Simulation summary

[DFT-r2SCAN] Ti4SbN2S (P-6m2): average Ti Bader charge = 1.53 e, average Sb Bader charge = -0.96 e, average N Bader charge = -1.92 e, average S Bader charge = -1.32 e
[r2SCAN+rVV10] Ba4As2S (Fd-3m): S 3p electron count per atom (filled states) = 5.5, VBM-referenced center of mass of the occupied S 3p partial DOS = -1.78 eV
[DFT-r2SCAN] Ru5PdAl6 (Immm): incompressibility = 213 GPa
[DFT-r2SCAN] SrCaRu2Si2 (P4mm): CIELAB lightness = 70, a* value = -5, colour coordinate b* = 4, C* (CIELAB color) = 6
[r2SCAN + SOC] Sr3Ca2(PO4)3F (P1): spin splitting of the valence band = 3 meV, spin-orbit-induced spin splitting in the conduction band = 0.00 meV
[DFT-r2SCAN] Y2Pt4Zn3Ga (P-4m2): Ga 4s electron count per atom (filled states) = 1.3, Ga 4s-band center vs. E_F (occupied states) = -6.92 eV, Ga 4p electron count per atom (filled states) = 2.5, Ga 4p-band center vs. E_F (occupied states) = -3.74 eV
[DFT-r2SCAN] LaFeGa6 (P4/mmm): formation energy = -0.38 eV per atom
[DFT-r2SCAN] EuPuF6 (Fm-3m): net magnetization = 1.38 μB per atom
[DFT-HSE06] Rb3Fe2S4 (Pnma): calculated E_g = 2.47 eV
[DFT-r2SCAN] Ca2TiRh4As3 (P-4m2) (remark: metallic, and in good metals electrons carry most of the heat): Pugh's ductility index (B/G) = 2.83, longitudinal sound velocity v_L = 5.25 km s⁻¹, shear sound velocity = 2.57 km s⁻¹, Debye sound velocity v_D = 2.89 km s⁻¹, Debye temperature T_D = 330 K, theoretical minimum κ_L = 0.85 W/(m·K)
[DFT-r2SCAN] Sc2NiP (P2_1/m): 11 component of the elastic stiffness tensor in Voigt notation = 203 GPa, 12 component of the elastic stiffness tensor in Voigt notation = 75.8 GPa, 13 component of the elastic stiffness tensor in Voigt notation = 63.9 GPa, 22 component of the elastic stiffness tensor in Voigt notation = 210 GPa, 23 component of the elastic stiffness tensor in Voigt notation = 72.6 GPa, 33 component of the elastic stiffness tensor in Voigt notation = 182 GPa
[DFT-r2SCAN] Hf2Ir2BiSb (Pm): hull distance = 0.0 meV per atom, cohesive energy per atom = 6.17 eV per atom, calculated density = 13.86 g/cm³, ΔH_f (incl. SOC) = -0.842 eV per atom
[DFT-r2SCAN] Ba3Pt4In7 (C2/m): average Bader volume per Ba atom = 25.2 Å^3, average Bader volume per Pt atom = 28.6 Å^3, average Bader volume per In atom = 23.1 Å^3
[DFT-r2SCAN] Gd2O2Te (I4/mmm): Neel temperature = 6.8 K, magnetic ordering temperature in the mean-field approximation = 15 K, Curie-Weiss temperature θ_CW = -29 K, total magnon bandwidth W_mag = 1.9 meV, speed of the fastest magnons = 0.77 km s⁻¹
[DFT-r2SCAN] SrNi (Cmcm): incompressibility = 34 GPa
[r2SCAN+rVV10] CsCa2Cl5 (Immm): formation energy = -2.71 eV per atom
[r2SCAN+U+rVV10] C3H3MnNaO6 (P213): average Bader volume per Na atom = 8.1 Å^3, average Bader volume per Mn atom = 10.4 Å^3, average Bader volume per H atom = 7.4 Å^3, average Bader volume per C atom = 6.4 Å^3, average Bader volume per O atom = 16.7 Å^3
[r2SCAN shifted to the HSE06 gap] SrCu2Se2 (P-3m1): calculated absorption onset relative to the band gap = 0.05 eV, optical absorption edge at 10 μm⁻¹ (direct transitions only) = 2.96 eV, absorption coefficient at 589 nm from direct transitions = 3.8 per μm, ideal solar conversion efficiency of a 0.5 micron thick PV cell without phonon-assisted absorption = 27.1 %
[r2SCAN+U] Sr3YCr2O8 (P1): shear modulus μ = 82.8 GPa, Young's modulus E = 207 GPa, lateral contraction ratio ν = 0.25, calculated density = 5.40 g/cm³, B = 139 GPa, universal anisotropy factor A_U = 0.07
[DFT-r2SCAN] BaNiSn2 (R-3m): average Bader volume per Ba atom = 29.9 Å^3, average Bader volume per Ni atom = 18.8 Å^3, average Bader volume per Sn atom = 29.9 Å^3
[r2SCAN+rVV10] PmHICl (R3m): electron effective mass m* = 1.60 m_e
[r2SCAN+rVV10] BaSrIrSi (R3m): product of resistivity and electron mean free path along the least favourable axis = 81.9 ×10⁻¹⁶ Ω m²
[r2SCAN+rVV10] La3FeSb (Pm-3m): intensity reflection coefficient at 450 nm = 46 %, intensity reflection coefficient at 550 nm = 49 %, intensity reflection coefficient at 633 nm = 47 %, intensity reflection coefficient at 650 nm = 45 %
[DFT-r2SCAN] Y7Ir2Se2 (Imm2): free-carrier plasma frequency = 1.44 eV, root-mean-square Fermi velocity = 1.92 ×10⁵ m/s, ρ_0λ product = 49.6 ×10⁻¹⁶ Ω m², min. plasma freq. = 0.90 eV, ω_p,max = 2.06 eV, ρλ along the most favorable axis = 27.4 ×10⁻¹⁶ Ω m²